Compound & Symmetry & System & Method & Density of states within about 0.4 eV of the Fermi level [states/eV per atom] \\
\hline
In₂Ga₃Sb₅ (indium gallium antimonide) & Cm & neutral Sb vacancy (site 1 of 5), periodic cell with 30 atoms & r2SCAN & 0.151 \\
Au₆Cu intermetallic & R-3m & neutral Cu vacancy, periodic cell with 28 atoms & PBE & 0.310 \\